We ran GGA-PBEsol on Nb5C2N3 in No. 187 and found that its density of states within about 0.4 eV of the Fermi energy is 0.418 states/eV per atom, its Voigt–Reuss–Hill shear modulus is 183.2 GPa, its Hill-averaged Young's modulus is 460.2 GPa, its stiffness matrix element C11 is 555.1 GPa, its stiffness matrix element C12 is 204.7 GPa and its stiffness matrix element C13 is 130.9 GPa. We ran DFT-LDA on a 2D sheet of BeSiCTe in No. 160 (layer count 1) (remark: doubtful: it includes the strain energy of another functional's geometry) and found that its formation energy from the elements is 0.69 eV/atom. When the (11-20) surface of CaAl2PbSi in P3m1 (6.5 Å film) is calculated with PBE+D3(BJ) (remark: doubtful: the gap is so narrow that the bands may be crossed or inverted), the calculated Eg is 0.04 eV. We ran HSE on germanium replacing boron in a sheet of AlBN2 (1 in every 8 substituted) and found that its electron affinity (EA) is 2.20 eV.